Computed values

PET-OMAD-S (machine-learned potential) run on VTi3C2N2 (P4/mmm, No. 123), substitutional W impurity at the vanadium site (W(V)), 1 in every 4 substituted finished: substitution energy = 1.20 eV
PBEsol run on Au3PdZr2 (P4mm, No. 99), substitutional Ni impurity at the Pd site (NiPd), 1 in every 4 substituted finished: substitution energy = 0.80 eV